Computed values

Ti2CuBe16 [R3m]
functional: DFT (r2SCAN)
density ρ: 2.96 g/cm³
formation energy ΔEcp relative to the most competing phases: -7 meV/atom
cohesive energy Ec: 4.11 eV/atom
density of states at the Fermi energy: 0.19 per eV per atom

La3Sn2Ge3 [Cmcm, no. 63]
functional: r²SCAN+rVV10
remark: the magnetic order is undecided
net spin moment: 0.07 μB per atom

ScNbIr2Bi2 [I-42d]
functional: r²SCAN+rVV10
maximum eigenvalue of the hole effective-mass tensor: 1.96 m₀
separation ΔE between the top valence band and the next lower band at the hole band edge: 0.00 eV
smallest vertical gap to the next band up among states near the conduction band edge: 0.00 eV
minimum VB1–VB2 splitting over states near the VBM: 0.00 eV
mean effective mass m* of the heavier charge carrier: 1.14 m₀

AgSn2SbTe4 [Cmmm, no. 65]
functional: r²SCAN+rVV10
density ρ: 6.84 g/cm³
formation energy ΔEcp relative to the most competing phases: 23 meV/atom
cohesive energy Ec: 3.04 eV/atom
density of states at the Fermi energy: 0.07 per eV per atom